PET-MAD-S 1.6 (machine-learned potential) predicts that the (110) surface of Cs2SiH6 (Fm-3m) (5.9 Å film) has a γ_surf of 0.17 J/m2.
HSE06 hybrid DFT predicts that a substitutional Sn impurity at the Al site in YScPt4Al2 (P-6m2) (1 out of 8) has an electronic DOS in a window of about ±0.4 eV centered on the Fermi energy of 0.423 states/eV per atom.
DFT (PBEsol) gives a substitutional Ag impurity at the Cu site in elpasolite Rb2NaCuF6 (1 out of 4) an energy of substitution of 1.69 eV.
DD-PBE0 predicts that Ca4PAsBr2 (P2/m) has a computed largest energy gap near the Fermi level of 2.451 eV and a computed occupied-unoccupied gap of 2.451 eV.
HSE06 hybrid DFT predicts that MgCdSSe(1 0 0) surface (Pmn21) (6.2 Å slab) has an electron affinity (EA) of 3.31 eV.
OFR2 gives a substitutional In impurity at the Al site in Ti3AlB4 (Pmmm) (1 out of 4) an electronic DOS in a window of about ±0.4 eV centered on the Fermi energy of 0.451 states/eV per atom.
r2SCAN meta-GGA gives CsGeTaS5(1 0 0) surface (P-1) (13.2 Å slab) an ionization potential (IP) of 5.42 eV.
HSE06 hybrid DFT predicts that Rh2Pt (Pnma) has a computed bandgap energy of 0.00 eV.
HISS+SOC gives In2GaAsSb2 (I-4m2) a computed bandgap energy of 0.22 eV.
HSE06 hybrid DFT gives Ir3CuAl4(1 1 0) surface (P4/mmm) (4.2 Å slab) (remark: doubtful: it includes the strain energy of another functional's geometry) a γ_surf of 2.11 J/m2.
DFT (PBEsol) gives a neutral W-site vacancy in TaWMo2 (P4/mmm) (32-atom supercell, elemental reference states) a defect formation energy of 4.56 eV.
mBEEF predicts that NiAs-type niobium monosulfide(10-10) surface (14.1 Å slab) has a vacuum work function of 4.17 eV.
DFT (PBEsol) gives La2CdZnSb2O2 (P-4m2) an a-axis lattice constant of 4.247 Å, a unit-cell parameter c of 9.522 Å, a ρ_calc of 7.068 g/cm³, a mean nearest-neighbour distance of 2.604 Å and a mean nearest-neighbour (NN) distance of antimony for a coordination number of 4 of 2.806 Å.
DFT (PBEsol) predicts that a neutral Rb-site vacancy in ordered Rb0.5Na2.5As (Immm) (32-atom supercell, elemental reference states) has a defect formation energy of 1.89 eV.
DFT (PBEsol) gives Pt substituting for Mg in Mg2SiO4 (Fd-3m) (1 in 16) a total spin magnetic moment of the cell of 2 μB and a largest local magnetic moment (spin contribution) of 1.197 μB.
r2SCAN+SOC predicts that SrRuPF(1 0 0) surface (P4/nmm) (4.0 Å slab) has an ionization potential (IP) of 4.00 eV.